Calculated properties

[r²SCAN+U+rVV10] MoBeOF4 in #85: volume = 11.4 Å³ per atom